DFT results

At the r2SCAN level, monoclinic Cs2SbBrCl4 (Cm) shows a high-frequency dielectric constant ε∞ (r2SCAN) of 2.97.
According to r2SCAN, monoclinic Rb2LuInBr6 (Pc) has a high-frequency dielectric constant ε∞ (r2SCAN) of 3.26.
At the r2SCAN level, bromargyrite (AgBr) shows a high-frequency dielectric constant ε∞ (r2SCAN) of 5.22. In the lab, it shows an electronic permittivity of 4.6 (table mostly at 300 K).
According to r2SCAN, BaSiF6 (R-3m) has a high-frequency dielectric constant ε∞ (r2SCAN) of 2.14.
According to r2SCAN, rhombohedral Rb2Ca(SeO3)2 (R-3m) has a high-frequency dielectric constant ε∞ (r2SCAN) of 2.83.
According to r2SCAN, BaSr4O5 (I4/m) has a high-frequency dielectric constant ε∞ (r2SCAN) of 3.62.
At the r2SCAN level, SrCa(CO3)2 (R-3) shows a high-frequency dielectric constant ε∞ (r2SCAN) of 2.56.
At the r2SCAN level, orthorhombic Mg2AsN3 (Cmc21) shows a high-frequency dielectric constant ε∞ (r2SCAN) of 4.41.